Computed values

In4PAs3 [P3m1], neutral As-on-P antisite, 32-atom cell, from the pure elements
functional: PBE+D3(BJ)
remark: doubtful: it includes the strain energy of another functional's geometry
ΔE<sub>f</sub>: -0.09 eV

TiVO<sub>4</sub> [No. 7], neutral titanium vacancy, pure-element reservoirs, 36-atom supercell
functional: DFT-r2SCAN
remark: doubtful: it includes the strain energy of another functional's geometry
ΔE<sub>f</sub>: 7.49 eV

YGa<sub>2</sub> [No. 191], neutral gallium on the yttrium site, Ga-rich environment, 24 atoms per supercell
functional: RPBE
remark: doubtful: it includes the strain energy of another functional's geometry
ΔE<sub>f</sub>: 1.50 eV

Ga<sub>3</sub>Al<sub>3</sub>As<sub>5</sub>Sb [No. 156], neutral arsenic vacancy (site 2 of 5), pure-element reservoirs, 36-atom supercell
functional: DFT-PBEsol
remark: doubtful: it includes the strain energy of another functional's geometry
ΔE<sub>f</sub>: 4.01 eV

NbIn<sub>3</sub>N<sub>4</sub> [No. 221], neutral niobium on the indium site, pure-element reservoirs, 32-atom supercell
functional: DFT-PBE
remark: doubtful: it includes the strain energy of another functional's geometry
ΔE<sub>f</sub>: -3.53 eV

Ba<sub>2</sub>BiTaO<sub>6</sub> [No. 6], neutral interstitial hydrogen atom, pure-element reservoirs, 30-atom supercell
functional: r²SCAN+D3(BJ)-ATM
remark: doubtful: it includes the strain energy of another functional's geometry
ΔE<sub>f</sub>: 1.39 eV

RuCuAl4 [R-3m], neutral Ru vacancy, 24-atom cell, from the pure elements
functional: DFT-PBEsol
ΔE<sub>f</sub>: 1.54 eV

Zn<sub>3</sub>SeTe<sub>2</sub> [No. 119], neutral tellurium on the selenium site, pure-element reservoirs, 30-atom supercell
functional: MACE-MPA-0 (machine-learned potential)
ΔE<sub>f</sub>: 0.33 eV

CoCl<sub>2</sub> [No. 12], neutral cobalt vacancy, Co-rich environment, 36 atoms per supercell
functional: rVV10
ΔE<sub>f</sub>: 1.30 eV

ecandrewsite (ZnTiO<sub>3</sub>), neutral oxygen interstitial, pure-element reservoirs, 40-atom supercell
functional: SevenNet-0 (machine-learned potential)
ΔE<sub>f</sub>: 1.79 eV

B1 AlAs, neutral arsenic on the aluminum site, Al-rich environment, 54 atoms per supercell
functional: LAK
remark: doubtful: it includes the strain energy of another functional's geometry
ΔE<sub>f</sub>: 1.17 eV

Al<sub>2</sub>O<sub>3</sub> [No. 160], neutral oxygen vacancy (site 1 of 3), O-rich environment, 35 atoms per supercell
functional: r²SCAN+D3(BJ)
remark: doubtful: it includes the strain energy of another functional's geometry
ΔE<sub>f</sub>: 6.39 eV

ordered Mg<sub>0.4</sub>Cd<sub>0.2</sub>Zn<sub>0.4</sub>O [No. 160], neutral zinc interstitial, pure-element reservoirs, 30-atom supercell
functional: DFT (LDA)
remark: doubtful: it includes the strain energy of another functional's geometry
ΔE<sub>f</sub>: 1.83 eV

Hf<sub>3</sub>Si<sub>3</sub>P<sub>8</sub> [No. 44], neutral phosphorus vacancy (site 2 of 4), pure-element reservoirs, 28-atom supercell
functional: DFT (LDA)
ΔE<sub>f</sub>: 1.39 eV

alpha-Pt<sub>2</sub>Si, neutral silicon vacancy, Si-rich environment, 24 atoms per supercell
functional: PET-OMat-S (machine-learned potential)
ΔE<sub>f</sub>: 2.26 eV

Fe<sub>6</sub>PtNi [No. 225], neutral iron on the platinum site, pure-element reservoirs, 32-atom supercell
functional: PET-OMat-S (machine-learned potential)
ΔE<sub>f</sub>: 0.89 eV

TaW<sub>3</sub>Se<sub>8</sub> [No. 25], neutral selenium vacancy (site 3 of 4), pure-element reservoirs, 24-atom supercell
functional: PBE+D3(BJ)
ΔE<sub>f</sub>: 2.74 eV

CoNiSi<sub>4</sub> [No. 59], neutral cobalt interstitial, pure-element reservoirs, 24-atom supercell
functional: PET-OMat-S (machine-learned potential)
ΔE<sub>f</sub>: -0.21 eV

GeSb<sub>2</sub>Se<sub>4</sub> [No. 160], neutral antimony vacancy (site 2 of 2), pure-element reservoirs, 28-atom supercell
functional: DFT (LDA)
remark: doubtful: it includes the strain energy of another functional's geometry
ΔE<sub>f</sub>: 1.35 eV

PtTe [R-3m], neutral Te vacancy, 28-atom cell, Pt-rich
functional: rev-vdW-DF2
ΔE<sub>f</sub>: 1.77 eV

ScTaC2 [R-3m], neutral C interstitial, 28-atom cell, from the pure elements
functional: DFT-PBE
ΔE<sub>f</sub>: 3.48 eV

Al3As2Sb [I-4m2], neutral Al vacancy (next to 4 As), 54-atom cell, from the pure elements
functional: SevenNet-l3i5 (machine-learned potential)
ΔE<sub>f</sub>: 1.83 eV

zinc-blende GaP [F-43m], neutral P-on-Ga antisite, 32-atom cell, P-rich
functional: PBEsol+D3(BJ)
ΔE<sub>f</sub>: 2.05 eV

HfGe<sub>2</sub> [No. 63], neutral germanium vacancy (8-fold site), Hf-rich environment, 30 atoms per supercell
functional: DFT-PBEsol
ΔE<sub>f</sub>: 0.22 eV

alpha-CuInSe<sub>2</sub>, neutral copper interstitial, pure-element reservoirs, 32-atom supercell
functional: DFT-r2SCAN
ΔE<sub>f</sub>: 1.95 eV

ordered W<sub>0.5</sub>Mo<sub>0.5</sub>PCl [No. 156], neutral molybdenum on the tungsten site, (0001) biaxial strain ε = +2.25%, 24-atom cell, relative to the pure elements
functional: PBE+D3(BJ)
ΔE<sub>f</sub>: -0.43 eV

TiTaC<sub>2</sub> [No. 123], neutral carbon vacancy (next to 2 Ta and 4 Ti), pure-element reservoirs, 32-atom supercell
functional: DFT-PBE
ΔE<sub>f</sub>: 0.68 eV

InGaO3 [R3c], neutral In-on-Ga antisite, 40-atom cell, from the pure elements
functional: DFT-r2SCAN
remark: doubtful: it includes the strain energy of another functional's geometry
ΔE<sub>f</sub>: 0.91 eV

ordered Si<sub>0.5</sub>Sn<sub>0.5</sub> [No. 8], neutral tin vacancy (site 2 of 5), Si-rich environment, 30 atoms per supercell
functional: AM05
remark: doubtful: it includes the strain energy of another functional's geometry
ΔE<sub>f</sub>: 1.98 eV

ordered Mg<sub>0.5</sub>Cd<sub>0.5</sub>SnO<sub>3</sub> [No. 146], neutral magnesium vacancy, pure-element reservoirs, 40-atom supercell
functional: SevenNet-l3i5 (machine-learned potential)
ΔE<sub>f</sub>: 7.75 eV

Mg4HfZrO8 [C2/m], neutral Hf-on-Mg antisite (6-fold site), 28-atom cell, from the pure elements
functional: vdW-DF2
remark: doubtful: it includes the strain energy of another functional's geometry
ΔE<sub>f</sub>: 2.21 eV

Ba<sub>2</sub>ZnMoO<sub>6</sub> [No. 225], neutral zinc vacancy, pure-element reservoirs, 40-atom supercell
functional: DFT (LDA)
remark: doubtful: it includes the strain energy of another functional's geometry
ΔE<sub>f</sub>: 6.30 eV